Calculated properties

At the CCSD(T)//ωB97X-D3(BJ) level, the gas-phase dissociative ionization e⁻ + CHBr2 → CBr2 + H⁺ + 2 e⁻ (remark: not checked against measurements) shows a 0 K thermochemical threshold energy of 17.27 eV.

At the transition-state theory on optB88-vdW//r2SCAN+rVV10 level, bis(ethylcyclopentadienyl)ruthenium adsorbed on a full inhibitor layer of acetylacetone (enol) (bound by Hacac + OH* → C5H7O2* + H2O; 2.0 per nm²), less one molecule per cell, on amorphous TiO2 film surface with an areal OH density of 4.1/nm² (simulation cell cross-section 1.46 nm²) (remark: not checked against measurements; one patch of a glass that a learned potential made; with estimated vibrations) shows an Arrhenius desorption activation energy of the intact molecule at 250 °C of 1.10 eV, a log10 of the molecular desorption rate constant in s⁻¹ at 150 °C of 5.1, a log10 of the molecular desorption rate constant in s⁻¹ at 250 °C of 7.6 and a log10 of the molecular desorption rate constant in s⁻¹ at 350 °C of 9.3.

According to ωB97X-D3(BJ), the post-reaction complex of the gas-phase protolysis Al(CH3)2Cl + HI → Al(CH3)2I + HCl (in the singlet electronic state) has an Al–Cl separation for the bond that undergoes scission in the reaction of 2.63 Å, a MBO(Al–Cl) for the bond broken during the reaction of 0.32, a H–I separation for the bond that undergoes scission in the reaction of 2.82 Å, a MBO(H–I) for the bond broken during the reaction of 0.05, an Al–I distance (bond formed in the reaction) of 2.52 Å and an Al-I MBO (bond formed on reaction) of 0.98.

At the r2SCAN+rVV10 level, α-cristobalite SiO2(101) (4.9 single silanols per nm²) with adsorbed O2 (0.61 intact molecules per nm²) shows a closest-contact distance between adsorbate O and surface Si atoms not bonded to each other of 3.38 Å and a largest adsorption-induced change in O-O bond length of 0.001 Å.